Calculated properties

[r2SCAN+rVV10] a-SiCN:H with 39 at.% H (modeled as Si36N22C28H54), reaction Si-C + NH3 → Si-NH2 + H-C of one molecule with one Si-C bond, at one 1.85 Å bond picked as typical, with the attacked Si bonded to 1 N and 3 C, and the leaving C to 1 H and 3 Si at angles of 104°, 111° and 116° to the bond (remark: the glass is a bond-switching model): calculated Eg (Γ point, unreacted cell without the molecule) = 3.94 eV, calculated Eg(Γ) of the cell in the reactant complex = 3.85 eV, calculated electronic gap of the cell at k = 0 in the transition state (TS) = 3.05 eV, calculated Eg (supercell, Γ, product state) = 3.79 eV
[PBE0-D3(BJ) on r2SCAN+rVV10 geometries] amorphous phase of MgAl2O4, reaction Al-O + H2O → Al-OH + H-O of one molecule with one Al-O bond, at one 1.84 Å bond picked for a low transition state, with the attacked Al bonded to 5 O, and the leaving O to 2 Al and 1 Mg at angles of 94° and 141° to the bond (remark: a learned potential made the glass; leaves out any barrier to the bond's final parting): calculated electronic gap of the cell at k = 0 in the transition state (TS) = 5.92 eV
[PBE0-D3(BJ) on r2SCAN+rVV10 geometries] phosphosilicate glass with one P to eight Si (modelled as Si32P4O74), reaction Si-O + NH3 → Si-NH2 + H-O of one molecule with one Si-O bond, at one 1.63 Å bond picked for a low transition state and for a low product, with the attacked Si bonded to 4 O, and the leaving O to 1 P and 1 Si at an angle of 155° to the bond (remark: the glass is a bond-switching model): calculated Eg (Γ point, unreacted cell without the molecule) = 7.85 eV, calculated Eg(Γ) of the cell in the reactant complex = 7.75 eV, calculated Eg (supercell, Γ, product state) = 6.25 eV
[PBE0-D3(BJ) on r2SCAN+rVV10 geometries] amorphous Ta2O5, reaction Ta-O + H2 → Ta-H + H-O of one molecule with one Ta-O bond, at one 2.05 Å bond picked as typical, with the attacked Ta bonded to 6 O, and the leaving O to 3 Ta at angles of 108° and 124° to the bond (remark: a learned potential made the glass; reducing the cations instead may be far more favourable; the attacked bond doesn't fully break; a higher saddle may lie on the way): calculated electronic gap of the cell at k = 0 in the transition state (TS) = 5.08 eV
[r2SCAN+rVV10] borophosphosilicate glass with three B and two P to 14 Si (modelled as Si28B6P4O75), reaction B-O + H2 → B-H + H-O of one molecule with one B-O bond, at one 1.37 Å bond picked for a low transition state, with the attacked B bonded to 3 O, and the leaving O to 1 B and 1 Si at an angle of 129° to the bond (remark: the glass is a bond-switching model): calculated Eg (Γ point, unreacted cell without the molecule) = 5.61 eV, calculated Eg(Γ) of the cell in the reactant complex = 5.67 eV, calculated Eg (supercell, Γ, product state) = 5.66 eV
[PBE0-D3(BJ) on r2SCAN+rVV10 geometries] hydrogenated amorphous silicon carbonitride (SiCN:H) with 21% H (modelled as Si46N32C26H28), reaction Si-N + HF → Si-F + H-N of one molecule with one Si-N bond, at one 1.77 Å bond picked for a low transition state, with the attacked Si bonded to 1 H and 3 N, and the leaving N to 3 Si at angles of 113° and 116° to the bond (remark: the glass is a bond-switching model; this glass's gap and easiest reactions may be those of defects): calculated Eg (Γ point, unreacted cell without the molecule) = 4.64 eV, calculated Eg(Γ) of the cell in the reactant complex = 4.66 eV, calculated electronic gap of the cell at k = 0 in the transition state (TS) = 4.67 eV, calculated Eg (supercell, Γ, product state) = 4.74 eV
[PBE0-D3(BJ) on r2SCAN+rVV10 geometries] hydrogenated amorphous silicon nitride (SiN:H) with 20% H (modelled as Si44N62H26), reaction Si-H + H2 → Si-H + H2 of one molecule with one Si-H bond, at one 1.48 Å bond picked for a low transition state, with the attacked Si bonded to 1 H and 3 N, and the leaving H to 1 Si (remark: the glass is a bond-switching model): calculated Eg (Γ point, unreacted cell without the molecule) = 5.73 eV, calculated Eg(Γ) of the cell in the reactant complex = 5.85 eV, calculated electronic gap of the cell at k = 0 in the transition state (TS) = 5.95 eV, calculated Eg (supercell, Γ, product state) = 5.73 eV
[r2SCAN+rVV10] amorphous HfSiO4, reaction Si-O + H2 → Si-H + H-O of one molecule with one Si-O bond, at one 1.65 Å bond picked as typical, with the attacked Si bonded to 4 O, and the leaving O to 1 Si and 2 Hf at angles of 95° and 127° to the bond (remark: a learned potential made the glass): calculated Eg (Γ point, unreacted cell without the molecule) = 4.76 eV, calculated Eg(Γ) of the cell in the reactant complex = 4.78 eV, calculated Eg (supercell, Γ, product state) = 4.66 eV